[GAM] In3Al2N3As2 (space group Cm), neutral Li interstitial, 30-atom cell: N(E) within ~0.4 eV of E_F = 0.113 states/eV per atom
[SCAN+rVV10] Mg-Ti-Pd compound MgTiPd₁₄ (space group P4/mmm), Oᵢ× center, calculated in a cell of 32 atoms: N(E) within ~0.4 eV of E_F = 1.017 states/eV per atom
[optPBE-vdW] LaFeAl4 (space group Pmma), Pb substituting for Al (next to 6 Al, 2 Fe and 4 La), 1 in 16: N(E) within ~0.4 eV of E_F = 0.516 states/eV per atom
[r²SCAN+SOC] Ta₂W₃C₅ (tantalum tungsten carbide) (space group Cm): N(E) within ~0.4 eV of E_F = 0.477 states/eV per atom
[r²SCAN] Zr-Ti-Al compound Zr₂TiAl₃ (space group P6₃/mmc): N(E) within ~0.4 eV of E_F = 0.859 states/eV per atom
[r²SCAN] Mo₃S₄TaTe₄ (space group Pm), Sb_Te center (site 3 of 4), 1/8 substitution: N(E) within ~0.4 eV of E_F = 0.293 states/eV per atom
[LDA] Y2PTe (space group R-3m), neutral P vacancy, 28-atom cell: N(E) within ~0.4 eV of E_F = 0.397 states/eV per atom
[vdW-DF3-opt2] HfSe₂SnTe₂ (space group P3m1), Sb_Te center (next to 3 Hf), 1/8 substitution: N(E) within ~0.4 eV of E_F = 0.368 states/eV per atom
[r²SCAN] Sr₂RuCoSi₂ (strontium ruthenium cobalt silicide) (space group P4̄m2), V_Si× center, calculated in a cell of 24 atoms: N(E) within ~0.4 eV of E_F = 0.648 states/eV per atom
[HSE06] Y-Rh-Bi compound YRh₂Bi₂ (space group Pmmn), Biᵢ× center, calculated in a cell of 30 atoms: N(E) within ~0.4 eV of E_F = 0.406 states/eV per atom
[GGA-PBEsol] Ta₂RhC (tantalum rhodium carbide) (space group R3̄m), V_Ta× center, calculated in a cell of 28 atoms: N(E) within ~0.4 eV of E_F = 0.567 states/eV per atom
[LDA] As₃La₈Se₅ (space group R3̄m): N(E) within ~0.4 eV of E_F = 0.430 states/eV per atom
[HSE06] PdSe (palladium(II) selenide) (space group P4₂/mmc): N(E) within ~0.4 eV of E_F = 0.067 states/eV per atom
[rMS-RPBEl] VRuCoSi₃ (vanadium ruthenium cobalt silicide) (space group R3m), Pd_Ru center, 1/4 substitution: N(E) within ~0.4 eV of E_F = 0.586 states/eV per atom
[HSE06] Zr₂AlN (zirconium aluminum nitride) (space group R3̄m): N(E) within ~0.4 eV of E_F = 0.319 states/eV per atom
[GGA-PBEsol] Ag3Cu2Al2 (space group R3m), Rh substituting for Cu (next to 6 Ag and 6 Cu), 1 in 8: N(E) within ~0.4 eV of E_F = 0.322 states/eV per atom
[TM] Ca-Zn compound Ca₂Zn₃ (space group Immm), Al_Zn center (site 1 of 2), 16.7% Al substitution: N(E) within ~0.4 eV of E_F = 0.494 states/eV per atom
[optPBE-vdW] 4Ha-niobium diselenide, Al_Nb center (site 3 of 3), 1/12 substitution: N(E) within ~0.4 eV of E_F = 0.723 states/eV per atom
[r²SCAN] Ti-Ag-Cu compound TiAgCu₄ (space group F4̄3m), Ag_Cu× center, calculated in a cell of 24 atoms: N(E) within ~0.4 eV of E_F = 0.573 states/eV per atom
[HSE12] Sr-Au-Ga compound SrAu₆Ga₄ (space group P6̄m2), In_Ga center (9-fold site), 1/12 substitution: N(E) within ~0.4 eV of E_F = 0.279 states/eV per atom
[vdW-DF-C09] Mn-Fe-Pt-Ni compound MnFe₆Pt₃Ni₄ (space group P4mm), Co_Fe center (site 4 of 6), 16.7% Co substitution: N(E) within ~0.4 eV of E_F = 0.970 states/eV per atom, degree of spin polarisation around E_F = -42.41 %, total spin moment per cell = 22.41 μ_B, largest on-site spin moment = 3.129 μ_B
[GGA-PBEsol] Pd-Cu-In compound Pd₂CuIn (space group P4/mmm), V_Cu× center, calculated in a cell of 32 atoms: N(E) within ~0.4 eV of E_F = 0.266 states/eV per atom
[v2-sregTM] Ir-Co compound IrCo (space group R3m), Fe_Co center (site 4 of 4), 25% Fe substitution (remark: not the ground state): N(E) within ~0.4 eV of E_F = 1.149 states/eV per atom, degree of spin polarisation around E_F = -18.20 %, total spin moment per cell = 8.006 μ_B, largest on-site spin moment = 2.534 μ_B
[OFR2] La-Y-Ga-Al compound LaYGa₂Al₂ (space group P3̄m1): N(E) within ~0.4 eV of E_F = 0.528 states/eV per atom